DFT results

According to r²SCAN, a (0001)-oriented slab of La₂Pd₆P (film thickness ~11 Å, plane indexed on the ordered lattice) has a WF of 4.22 eV.
At the HSE level, the (110) surface of Zr2Pt3Si4 [Cmce] (10.1 Å film) shows a WF of 4.57 eV.
According to r²SCAN, the (10-10) surface of LaPd2Ga [P63/mmc] (3.8 Å film) has a WF of 3.14 eV.
According to GGA-PBEsol, a (101̄0)-oriented slab of MgScCu₂ (roughly 11 angstroms thick, using the ordered phase's crystallographic axes, outermost copper atoms replaced by silver) has a WF of 3.96 eV.
At the GGA-PBEsol level, the (110) surface of CaLaInGa [No. 216] (8.0 Å slab) (remark: doubtful: the cell's symmetry or starting geometry may have kept it from a lower structure) shows a WF of 3.48 eV.
According to GGA-PBEsol, the (0001) surface of Ti₂Pd₂Sn [No. 166] (14.2 Å slab) has a WF of 3.89 eV.
At the r²SCAN level, the (010) surface of BaIr₂Sn₂ [No. 70] (5.8 Å slab) shows a WF of 3.76 eV.
According to HSEsol, a (001)-oriented slab of MgLa₃Al (t_film ≈ 11 Å, surface ∥ parent {110}_tet) has a WF of 3.26 eV.